| Compound | Symmetry | Method | Result |
|---|---|---|---|
| Ba2SnZrO6 | P4/mmm | PBEsol+U | C33 308.1 GPa; C44 89.32 GPa; Hill-averaged Poisson ratio 0.245; speed of sound (longitudinal, polycrystalline) 6.527 km s⁻¹; S-wave velocity of the polycrystalline material 3.792 km s⁻¹; Debye temperature (elastic) 516.0 K |
| ScAlN2 | P4/mmm | GGA-PBEsol | C33 404.9 GPa; C44 201.4 GPa |
| wurtzite beryllium telluride | P6₃mc | GGA-PBE | C33 132.5 GPa; C44 33.40 GPa |
| CuBrI | P-4m2 | PBE+D3(BJ) | C33 24.86 GPa; C44 8.88 GPa |